| crystal | case | functional | remark | initial-state chemical shift of the O 1s binding energy from its mean in the defect-free film [eV] | initial-state O 1s core-level shift (CLS) from the same atom's binding energy in the pristine structure [eV] |
|---|---|---|---|---|---|
| a-InGaZnO₄ at a low density of 4.75 g/cm³ | O atom (bonded to 2 In and 1 Ga; 3.03 Å from the defect) at an O vacancy (charge +2; the missing O was bonded to 3 In; nearest metals In at 2.3 Å, In at 2.5 Å, In at 2.7 Å, Ga at 3.2 Å and Ga at 3.6 Å) | r2SCAN | not checked against measurements; a learned potential made the glass; without the cell's charged background, about 0.2 eV higher per unit of positive charge; with the core hole its sign may differ | 0.36 | 0.35 |